ilmenite-type magnesium titanium trioxide(11-20) slab, 10.1 Å film by DFT-PBEsol → electron affinity 3.94 eV